First-principles data

The N-Ge pair (N_{O}–Ge_{Zr}) in monoclinic zirconium(IV) oxide in P2_1/c (C1-symmetric defect at the 4-fold O site, q = -1) was studied in r2SCAN meta-GGA, where its N–Ge bond length at the defect equals 1.860 angstrom and its net spin magnetic moment equals 0 μB.
Within HSE06 at r2SCAN's lattice, the N-Ge pair (N_{O}–Ge_{Al}) in alpha-aluminum(III) oxide in R-3c (C1 geometry, q = 0) is found to have a N–Ge bond length at the defect of 1.784 angstrom.